DFT results

[BEEF-vdW on rev-vdW-DF2 geometries] adsorbate-free Ni(111) surface, ordered monolayer of the alkyne C20H38 (R-C≡CH → RCC* + ½ H2, R = octadecyl), areal density 3.85 nm⁻², 1-molecule supercell (remark: this kind of calculation missed its lab check; such changes were mostly too negative): work function shift relative to the uncoated surface = -1.24 eV